compound & space group & system & theory & remark & calculated largest energy gap near the Fermi level [eV] & calculated ε(lowest unoccupied) − ε(highest occupied) [eV] \\
\hline
rhombohedral ScInN$_{2}$ & R-3m & Sc-site Pb, 1 out of 7 & PBEsol & doubtful: the moment doesn't fit the electron count, so bands are partly filled on this k-mesh & 0.753 & 0.000 \\